First-principles data

Compound & System & Functional & Remark & Result \\
\hline
BP on MoSSe in AbA Ca stacking, MoSSe ordered S-Mo-Se from the bottom & stacking written from the bottom layer up, anion sites capitalized, lattice mismatch fully accommodated by strain & DFT (LDA) & not checked against measurements & relative stacking energy (reference: AbA Bc) 51.72 meV per unit cell; vertical separation between the closest atomic planes of neighboring layers 3.624 angstrom; Δφ (electrostatic potential in vacuum, above minus below) 884.5 mV; rigid-layer breathing mode frequency 46.3 cm-1 \\
bilayer of boron phosphide on WSSe (S-W-Se from the bottom) in AbA Ab stacking & stacking written from the bottom layer up, anion sites capitalized, lattice mismatch fully accommodated by strain & rev-vdW-DF2 & not checked against measurements; sensitive to the choice of valence shells & relative stacking energy (reference: AbA Bc) 48.67 meV per unit cell; vertical separation between the closest atomic planes of neighboring layers 3.706 angstrom \\